DFT results

Compound  System  Method  Remark  Potential energy referenced to the undisturbed surface and a distant projectile [eV]
clean (111) surface of platinum  one impact of a neutral 14.3 eV Xe atom, 45° off-normal incidence, aimed along a line 1.84 Å from one top-layer Pt atom and 1.91 Å from another, substrate temperature 0 K, at the instant of maximum force on the projectile  RPBE on r²SCAN geometries  not checked against measurements; one trajectory, not a mean  5.98